Simulation summary

According to BEEF-vdW, the (101) surface plane of ordered Sr2.5Ca0.5Zn2 (P4/mmm) (11.3-Å-thick slab) has a workfunction of 3.11 eV. At the r²SCAN level, the (11-20) surface plane of KCdSbCl6 (P312) (10.3-Å-thick slab) shows a surface energy per unit area of 0.16 J m-2. At the r2SCAN+rVV10 level, a neutral Co-on-Mn antisite (next to 4 Co, 4 Ni and 4 Pt) in Mn3Co2Pt2Ni5 (Pm) (24-atom cell, from the pure elements) (remark: doubtful: it includes the strain energy of another functional's geometry) shows a formation energy of 0.78 eV. According to r2SCAN+SOC, the (110) surface plane of Ti3TaIn2 (P4/mmm) (7.0-Å-thick slab) has a workfunction of 4.41 eV.